W2C (P-31m) by TM -> DOS within ~0.2 eV of E$_F$ 0.554 states/eV per atom